First-principles data

| Crystal | System | Functional | Result |
|---|---|---|---|
| ligand-exchange pathway from Ti(CH3)Cl3 + Si2H6 to TiH(CH3)Cl2 + SiH3SiH2Cl in the gas phase | - | ωB97X-D3(BJ) | Ti-H distance (new bond, first product) 1.68 Å; BO_Mayer(Ti–H) of the new bond in product 1 0.97; first product's Hirshfeld charge on titanium 0.47 e; new Si–Cl bond length in the second product 2.06 Å; second-product Mayer bond order for the newly created Si–Cl bond 1.11; Hirshfeld charge of the reaction-site Si atom in the second product 0.25 e |
| gaseous TiH(NEt2)3 | - | PBE0-D3(BJ) | d(Ti-H), centre to ligand 1.747 Å; d(Ti-N), centre to ligand 1.877 Å; q(Ti) of the central atom, IAO 1.20 e; net atomic charge of the central titanium atom by Bader partitioning 2.03 e |
| gaseous TiHF3⁺ | doublet, rearranged, cation of: trifluorohydridotitanium | ωB97X-D3(BJ) | interatomic distance d(Ti-H) 2.903 Å; smallest Ti–F separation 1.732 Å |
| gaseous TiHF2⁻ | triplet, anion of: difluorohydridotitanium | ωB97X-D3(BJ) | interatomic distance d(Ti-H) 1.833 Å; Ti–F distance (center to ligand) 1.878 Å; angle subtended at Ti by two F atoms 132 degrees; θ_F-Ti-H 114 degrees |
| gaseous TiH2Cl2 | name: dichlorodihydridotitanium | ωB97X-D3(BJ) | Ti–H distance (center to ligand) 1.668 Å; Ti–Cl distance (center to ligand) 2.164 Å; angle subtended at Ti by two Cl atoms 120 degrees; θ_Cl-Ti-H 107 degrees; angle subtended at Ti by two H atoms 106 degrees |
| gaseous TiH4⁻ | doublet, anion of: titanium tetrahydride | ωB97X-D3(BJ) | Ti–H distance (center to ligand) 1.810 Å; min ∠H-Ti-H 103 degrees; largest H–Ti–H bond angle 113 degrees |
| gaseous TiH3(SH) | name: trihydrido(sulfanyl)titanium | ωB97X-D3(BJ) | Ti–H distance (center to ligand) 1.686 Å; interatomic distance d(Ti-S) 2.244 Å; min ∠H-Ti-H 109 degrees; largest H–Ti–H bond angle 111 degrees; θ_H-Ti-S 109 degrees |
| gas-phase ligand exchange TiCpCl3 + Si2H6 → TiHCpCl2 + SiH3SiH2Cl | - | ωB97X-D3(BJ) | Ti-H distance (new bond, first product) 1.65 Å; BO_Mayer(Ti–H) of the new bond in product 1 0.93; first product's Hirshfeld charge on titanium 0.33 e; new Si–Cl bond length in the second product 2.06 Å; second-product Mayer bond order for the newly created Si–Cl bond 1.11; Hirshfeld charge of the reaction-site Si atom in the second product 0.25 e |